Calculated properties

[PBEsol] cubic Cs2AgYBr6 (cesium silver yttrium bromide) in No. 225, neutral point defect V_Br, 30-atom supercell, referenced to the pure elements: E_f = 3.48 eV
[WC] trigonal Al6PAs4Sb in No. 156, neutral point defect P_Sb, 48-atom supercell, referenced to the pure elements (remark: doubtful: it includes the strain energy of another functional's geometry): E_f = -0.95 eV